First-principles data

Compound	Space group	Method	Bulk modulus B [GPa]
CdSbAs	C2	r²SCAN+rVV10	40